Compound, Symmetry, System, Functional, Remark, Result
AlN(0001) surface with 3/4 of the topmost Al atoms terminated by NH₂ and the remaining 1/4 by NH₃, -, "surface N atom (bonded to 3 H and Al; donating 2 H bonds to N, donating an H bond to O; 0.1 Å below the adsorbate-free surface's top heavy atom) beside reacted HCOOH (split into CHO2 (with no bond to the surface) and H (on N)), adsorbate coverage of 1.00 per nm²", HSE06 ΔSCF on r²SCAN+rVV10 geometries, "its lab check passed, but had no case like this; the slab has an unscreened polarization field; the slab's own field lowers the top's lines by roughly 0.55 eV against the substrate's; other products may be lower", "core-level N 1s binding energy (from the vacuum level of the adsorbate-free surface, calibrated to one measured line) 403.10 eV; core-level N 1s binding-energy shift (relative to the substrate's own line) 2.34 eV"
surface reaction PtCl₂(CO)₂(ads) + SiI₃(ads) → PtCl(CO)₂(ads) + SiClI₃(ads) on Si-terminated PtSi(011) (lattice parameters b < a < c), -, -, harmonic transition-state theory on RPBE//rev-vdW-DF2, "a bond is so stretched that an adsorbate may be little more than its pieces; a pose with a barely broken bond is lower; the path may rise further; only an estimate, as no saddle converged", "log10 of the backward rate constant in s⁻¹ (300 °C, per site at unit coverages) 12.0"
hydrogenated amorphous silicon carbide (SiC:H) with 42% H (modelled as Si40C44H60), -, "one H2 molecule, at one cell's bottleneck, in a ring of 9 Si and 9 C atoms, centred 1.65 Å from the nearest atom of the undisturbed glass, closest contact H to H 1.85 Å", r²SCAN on r²SCAN+rVV10 geometries, not checked against measurements; the glass is a bond-switching model, "barrier to permeation (highest point of the easiest path through the glass, relative to the free gas) 0.88 eV; barrier to diffusion (highest point of the easiest path through the glass, relative to the lowest site) 0.93 eV"
2H-MoS₂, P6₃/mmc, "Nb replacing Mo, under the most favourable growth conditions for the dopant, Δμ_Nb = -3.17 eV and Δμ_Mo = -2.47 eV relative to the elemental phases", r²SCAN+rVV10 with HSE06 band edges, not checked against measurements, formation energy with Fermi level at valence band top (charge -1) 0.25 eV; formation energy with Fermi level in mid gap -0.49 eV